- chlorine segregated at the W(001)∥TiN(001) coincidence interface, one solute per 0.80 nm² of interface, lattice-matched at 8:9 surface cells with a 45° twist, mismatch strain of -0.2% and -0.2% taken up by TiN: RPBE (remark: the same calculation in r2SCAN missed its lab check; an idealized interface, with no sites tried inside the TiN; a lower, rearranged form isn't counted) solute-induced change in the work of separation per solute atom in the Rice-Wang model, solute on the TiN side after fracture (negative = embrittling) -3.07 eV
- tetragonal WSi2(110) ∥ 3C-SiC(111) (Si-terminated) coincidence interface with Co on an Si site, one solute per 0.71 nm² of interface, lattice-matched at 4:9 surface cells with a 0.2° twist, mismatch strain of -1.7% and -2.5% taken up by SiC: RPBE (remark: the same calculation in r2SCAN missed its lab check; an idealized interface, with no sites tried inside the SiC; includes a transfer of charge that parted faces wouldn't have) solute-induced change in the work of separation per solute atom in the Rice-Wang model, solute on the SiC side after fracture (negative = embrittling) 0.97 eV
- Rh(Nb) Σ11 (113)/[1-10] symmetric tilt grain boundary, fcc Rh host with Nb at the boundary, solute concentration at the boundary of 1 atom/0.84 nm²: RPBE (remark: only its sign in r2SCAN was checked against measurements) Rice-Wang change in work of separation per solute atom, solute left in its as-cleaved position (negative if embrittling) 0.04 eV
- B-segregated Ru(0001)/wz-AlN(000-1) coincidence interface, N-terminated, one solute per 0.76 nm² of interface, lattice-matched at 4:3 surface cells with a 30° twist, mismatch strain of 0.5% and 0.5% taken up by AlN: PBEsol (remark: the same calculation in r2SCAN missed its lab check; an idealized interface, with no sites tried inside the AlN; includes a transfer of charge that parted faces wouldn't have) solute-induced change in the work of separation per solute atom in the Rice-Wang model, solute on the AlN side after fracture (negative = embrittling) -4.49 eV
- Ta→Al substitution (Ta in place of Al) at the Σ3 (112)[1-10] symmetric tilt GB in CsCl-structure RhAl, solute concentration at the boundary of 1 atom/0.87 nm²: r2SCAN (remark: not checked against measurements) Rice-Wang ΔW_sep per solute, most favorable free-surface site on either side of the fracture (< 0 embrittling) -0.31 eV, change in work of separation per unit area (solute at its most stable site on either fracture surface) -0.06 J/m², E(solute at its most stable site on either fracture surface) − E(solute substituted in bulk RhAl) -1.00 eV
- Ga in hcp Ru at the symmetric tilt grain boundary with boundary plane (10-12) and rotation axis [1-210], solute concentration at the boundary of 1 atom/0.69 nm²: r2SCAN (remark: only its sign was checked against measurements) Rice-Wang ΔW_sep per solute, most favorable free-surface site on either side of the fracture (< 0 embrittling) -1.16 eV, change in work of separation per unit area (solute at its most stable site on either fracture surface) -0.27 J/m²
- H solute atom at a CSL interface of Cu(111) and W(110), solute coverage 1 atom per 1.11 nm², 10:8 coincidence cell, 5.3° rotation, W strained -0.3% and -2.3%: r2SCAN (remark: this method missed its lab check; an idealized interface, with no sites tried inside the W; the conductor would break within itself first) Rice-Wang embrittlement energy per solute atom, signed negative for embrittlers and positive for cohesion enhancers, solute ending up on the Cu fracture surface -0.45 eV, change in work of separation per unit area (solute on the Cu fracture surface) -0.07 J/m²
- Pd segregant at the O-terminated Ir(111)/SiO2(0001) coincidence interface (SiO2 as α-quartz), one solute per 0.83 nm² of interface, lattice-matched at 13:4 surface cells with a 13.9° twist, mismatch strain of -0.4% and -0.4% taken up by SiO2: PBEsol (remark: the same calculation in r2SCAN missed its lab check; an idealized interface, with no sites tried inside the SiO2; the partner has distorted; the fracture surfaces are metastable; the bare oxygen-rich face may have a lower form) Rice-Wang embrittlement energy per solute atom, signed negative for embrittlers and positive for cohesion enhancers, solute ending up on the Ir fracture surface 0.36 eV
- fcc Cu Σ3(112)[1-10] symmetrical tilt grain boundary with Ga solute, solute concentration at the boundary of 1 atom/0.63 nm²: PBEsol (remark: only its sign in r2SCAN was checked against measurements) Rice-Wang change in work of separation per solute atom, solute left in its as-cleaved position (negative if embrittling) -0.38 eV
- Pd at the Σ5 symmetric tilt grain boundary on the (310) plane with [001] tilt axis in fcc Ir, solute concentration at the boundary of 1 atom/0.94 nm²: PBEsol (remark: only its sign in r2SCAN was checked against measurements) Rice-Wang ΔW_sep per solute, most favorable free-surface site on either side of the fracture (< 0 embrittling) -0.72 eV
- Co substituting for Al at the RuAl(110)/Si-terminated 3C-SiC(111) coincidence interface, one solute per 1.64 nm² of interface, lattice-matched at 13:20 surface cells with a 16.1° twist, mismatch strain of 0.8% and -1.3% taken up by SiC: PBEsol (remark: the same calculation in r2SCAN missed its lab check; an idealized interface, with no sites tried inside the SiC; includes a transfer of charge that parted faces wouldn't have) solute-induced change in the work of separation per solute atom in the Rice-Wang model, solute on the SiC side after fracture (negative = embrittling) 2.46 eV
- Mn in place of Ni at the NiAl(110) / TaN(0001) (WC-type, Ta-terminated) coincidence interface, one solute per 1.51 nm² of interface, lattice-matched at 13:20 surface cells with a 16.1° twist, mismatch strain of 1.5% and -0.6% taken up by TaN: RPBE (remark: the same calculation in r2SCAN missed its lab check; an idealized interface, with no sites tried inside the TaN; the conductor would break within itself first) solute-induced change in the work of separation per solute atom in the Rice-Wang model, solute on the TaN side after fracture (negative = embrittling) 0.57 eV
- interstitial Cu at the Σ5 (210)[001] symmetric tilt grain boundary in rock-salt TiN, solute concentration at the boundary of 1 atom/0.80 nm²: r2SCAN (remark: not checked against measurements) Rice-Wang ΔW_sep per solute, most favorable free-surface site on either side of the fracture (< 0 embrittling) 0.32 eV, change in work of separation per unit area (solute at its most stable site on either fracture surface) 0.06 J/m², fracture-surface segregation energy, lowest over the sites of both surfaces, relative to interstitial solute in bulk TiN (negative = attractive) -6.60 eV
- W on an Al site at the Σ5 (310)[001] symmetric tilt grain boundary of θ-phase CuAl2, solute concentration at the boundary of 1 atom/0.91 nm²: r2SCAN (remark: not checked against measurements) Rice-Wang ΔW_sep per solute, most favorable free-surface site on either side of the fracture (< 0 embrittling) 0.25 eV, change in work of separation per unit area (solute at its most stable site on either fracture surface) 0.04 J/m², E(solute at its most stable site on either fracture surface) − E(solute substituted in bulk CuAl2) -0.30 eV
- Cr segregant at the Ti-terminated Ir(111)/TiN(111) coincidence interface, one solute per 1.02 nm² of interface, lattice-matched at 16:13 surface cells with a 13.9° twist, mismatch strain of 0.8% and 0.8% taken up by TiN: PBEsol (remark: the same calculation in r2SCAN missed its lab check; an idealized interface, with no sites tried inside the TiN; the conductor would break within itself first) solute-induced change in the work of separation per solute atom in the Rice-Wang model, solute on the TiN side after fracture (negative = embrittling) 2.12 eV
- Cl solute atom at a CSL interface of Cu(111) and Mo(110), solute coverage 1 atom per 1.11 nm², 10:8 coincidence cell, 5.3° rotation, Mo strained 0.3% and -1.7%: PBEsol (remark: the same calculation in r2SCAN missed its lab check; an idealized interface, with no sites tried inside the Mo; the conductor would break within itself first) Rice-Wang embrittlement energy per solute atom, signed negative for embrittlers and positive for cohesion enhancers, solute ending up on the Mo fracture surface -4.06 eV
- As at the symmetric Σ17 [001] tilt grain boundary with (530) boundary plane in bcc Mo, solute concentration at the boundary of 1 atom/0.87 nm²: RPBE (remark: only its sign in r2SCAN was checked against measurements) Rice-Wang ΔW_sep per solute, most favorable free-surface site on either side of the fracture (< 0 embrittling) -2.30 eV
- interstitial F in the Σ5 (310)[001] symmetric tilt GB of CaF2-structured NiSi2, solute concentration at the boundary of 1 atom/0.92 nm²: RPBE (remark: not checked against measurements; the fracture surfaces are metastable; the cut leaves faces that lie above the crystal's plain ones) Rice-Wang ΔW_sep per solute, most favorable free-surface site on either side of the fracture (< 0 embrittling) -1.74 eV
- Ga at the coincidence interface of Cu(111) with Ta-terminated WC-type TaN(0001), one solute atom per 0.66 nm², matched at 4:3 surface cells, rotated by 30°, TaN strained by -0.6% and -0.6%: r2SCAN (remark: this method missed its lab check; an idealized interface, with no sites tried inside the TaN; the host has moments that may be an artifact; the conductor would break within itself first) solute-induced change in the work of separation per solute atom in the Rice-Wang model, solute on the TaN side after fracture (negative = embrittling) -0.10 eV, change in interfacial work of separation ΔW_sep per area, solute on the TaN side after fracture -0.02 J/m²
- Mo-site Cl at the commensurate MoSi2(110)/TaN(0001) heterointerface, with tetragonal MoSi2 and N-terminated TaN of WC type, one solute per 0.71 nm² of interface, lattice-matched at 4:9 surface cells with a 0.1° twist, mismatch strain of 2.8% and 2.5% taken up by TaN: RPBE (remark: the same calculation in r2SCAN missed its lab check; an idealized interface, with no sites tried inside the TaN; may depend strongly on the coverage; the fracture surfaces are metastable) solute-induced change in the work of separation per solute atom in the Rice-Wang model, solute on the MoSi2 side after fracture (negative = embrittling) -4.18 eV
- W replacing Si at the Ru(0001)/C54 TiSi2(001) coincidence interface, solute areal density 1/(0.79 nm²), lattice-matched with 1:3 surface cells at a relative rotation of 29.9°, Ru lattice strained 2% and 1.4%, lattice parameters ordered a < b < c: r2SCAN (remark: this method missed its lab check; an idealized interface, with no sites tried inside the Ru; the conductor would break within itself first) Rice-Wang embrittlement energy per solute atom, signed negative for embrittlers and positive for cohesion enhancers, solute ending up on the Ru fracture surface 0.88 eV, change in work of separation per unit area (solute on the Ru fracture surface) 0.18 J/m²
- Mg at the Mo(110)/β-Si3N4(0001) coincidence interface, one solute per 1.05 nm² of interface, lattice-matched at 15:2 surface cells with a 19.5° twist, mismatch strain of 3.6% and 1.5% taken up by Si3N4: RPBE (remark: the same calculation in r2SCAN missed its lab check; an idealized interface, with no sites tried inside the Si3N4; the fracture surfaces are metastable; the parted face has a broken bond, near which the guest sits; includes a transfer of charge that parted faces wouldn't have) solute-induced change in the work of separation per solute atom in the Rice-Wang model, solute on the Si3N4 side after fracture (negative = embrittling) -2.53 eV
- substitution of Si by Ru at the coincidence interface formed by the Si-terminated (111) surface of CoSi2 and the (0001) surface of Ti, solute coverage 1 atom per 0.86 nm², 7:12 coincidence cell, 10.9° rotation, Ti strained -2.2% and -2.2%: r2SCAN (remark: this method missed its lab check; an idealized interface, with no sites tried inside the Ti; the partner has distorted; a lower, rearranged form isn't counted; the host has moments that may be an artifact; the interface was relaxed in a higher electronic state; the conductor would break within itself first) Rice-Wang embrittlement energy per solute atom, signed negative for embrittlers and positive for cohesion enhancers, solute ending up on the Ti fracture surface 0.33 eV, change in work of separation per unit area (solute on the Ti fracture surface) 0.06 J/m²
- silver solute at the Σ3[1-10](111) symmetrical tilt grain boundary in body-centered cubic tungsten, solute concentration at the boundary of 1 atom/0.70 nm²: RPBE (remark: only its sign in r2SCAN was checked against measurements) Rice-Wang ΔW_sep per solute, most favorable free-surface site on either side of the fracture (< 0 embrittling) -1.66 eV